Au2Mg [I4/mmm] by r²SCAN => min. optical phonon freq. at Γ (imag. as negative) 79.07 cm^-1